Calculated properties

At the transition-state theory on r²SCAN+rVV10 level, tetrakis(dimethylamido)zirconium adsorbed on a full inhibitor layer of bis(dimethylamino)dimethylsilane (bound by SiMe2(NMe2)2 + H* → SiC4H12N* + C2H7N; 2.3 per nm²), less one molecule per cell, on hydroxylated ZrO2(-111) in the monoclinic phase, with 4.5 bridging OH/nm² (in-plane cell area 1.33 nm²) (remark: not checked against measurements; with estimated vibrations) shows a Arrhenius activation energy of molecular desorption (250 °C) of 1.99 eV, a log10 of the prefactor of molecular desorption in s⁻¹ (250 °C) of 25.2, a log10 of the rate constant of molecular desorption in s⁻¹ (150 °C) of 1.5, a log10 of the rate constant of molecular desorption in s⁻¹ (250 °C) of 6.1 and a log10 of the rate constant of molecular desorption in s⁻¹ (350 °C) of 9.1. According to ωB97M-V/SMD//B3LYP-D4 with no outer waters and a literature proton hydration energy, the dissociation of C6H7O7⁻ into H⁺ and C6H6O7²⁻ in water (ligand, in any protonation state: citrate) (remark: this method missed its lab check; the method's mean absolute error on like measurements is 3.0 log units) has a pKa at 25 °C of 3.2 and a standard Gibbs energy of reaction at 25 °C of 18.3 kJ/mol. At the ωB97M(2)//PBE0-D3(BJ) level, the gas-phase reaction BCl2(NHEt) → BHCl2 + HN=CHMe (remark: not checked against measurements) shows an activation enthalpy at 298 K (one step) of 245.4 kJ/mol. At the r2SCAN level, (111) cleavage with Te replacing Cu atoms at the fracture plane in Cu (Fm-3m) (Γ_Te = 4.52 nm⁻² (1 per 4 primitive 2D cells), cell charge q = 0, cleaved between atomic planes spaced by 2.06 Å) shows a traction (at a rigid opening of 0.25 Å) of 10.9 GPa, a traction (at a rigid opening of 0.45 Å) of 12.8 GPa, a traction (at a rigid opening of 0.65 Å) of 12.0 GPa, a traction (at a rigid opening of 0.9 Å) of 9.85 GPa, a traction (at a rigid opening of 1.4 Å) of 5.71 GPa and a traction (at a rigid opening of 2.2 Å) of 2.17 GPa. At the DD-PBE0 level, an O vacancy in amorphous In2O3 (remark: a learned potential made the glass; not checked against measurements) shows a standard deviation over samples of the long-range migration barrier from the deepest site (charge +2) of 0.20 eV. According to transition-state theory on r²SCAN-D4//PBE0-D3(BJ), the gas-phase reaction Te(NEtMe)2 + H2O → Te(NEtMe)(OH) + HNEtMe (remark: not checked against measurements; the barrier from the reactants' complex may be much higher) has a log10 of the rate per molecule in s⁻¹ under 100 Pa of the co-reactant (200 °C) of 0.3, a log10 of the rate per molecule in s⁻¹ under 100 Pa of the co-reactant (300 °C) of 0.7 and a log10 of the rate per molecule in s⁻¹ under 100 Pa of the co-reactant (400 °C) of 0.9. At the r²SCAN+rVV10 level, the nonpolar orthorhombic Pbcn polymorph of HfO2 at an Ba cation fraction of 9.38% and a compensating O-vacancy site fraction of 4.69% (cell and ions relaxed to zero stress, single Hf29Ba3O61 SQS cell) shows a mean Bader charge of Ba of 1.55 e, a mean Bader charge of Hf of 2.71 e and a mean Bader charge of O of -1.37 e. At the HSE06 level, wurtzite AlN alloyed with Sb at 16.7% of the cation sites (cell and ions relaxed to zero stress, single Al40Sb8N48 SQS cell) shows a static permittivity perpendicular to c (at fixed strain) of 14.46 and a static permittivity along c (at fixed strain) of 17.39. At the PBEsol ΔSCF on r²SCAN geometries level, an O substitutional paired with a Sn substitutional in diamond (C) (charge 0, atom: Sn with 1 O at 1.88 Å and 6 C at 1.90 to 2.49 Å, part of the defect) (remark: such values missed their lab check, which had only other elements) shows a core-level Sn 3d binding-energy shift (relative to Sn on C's site at charge 0) of 0.14 eV. At the RPBE//rev-vdW-DF2 level, atomic O adsorbed on Mo(111) (remark: the same calculation in rev-vdW-DF2 missed its lab check) shows a formation energy (against H2O(g) and H2(g)) of -0.82 eV. At the RPBE on r²SCAN geometries level, an Re atom inserted into amorphous Ta4N5 (inserted into the largest voids, then relaxed, average over sites) (remark: the same calculation in r2SCAN missed its lab check; a learned potential made the glass; the glass settled further at some sites; other atoms move most in some hops; single hops understate the barrier to diffusion) shows a barrier of the easiest single hop of 1.37 eV and a solution energy at the easiest hop's saddle (against bulk Re) of 3.15 eV. According to r²SCAN on HSE06 geometries, a Ta interstitial defect in Si (charge 0, spin 1/2, about C3v symmetry, nucleus: Si with 4 Si at 2.35 to 2.48 Å and 1 Ta at 2.73 Å, 2.73 Å from the atom with the most spin, mean of 3 alike) (remark: sensitive to the k-mesh) has a net spin on the atom (in its Voronoi cell) of 0.074 electrons.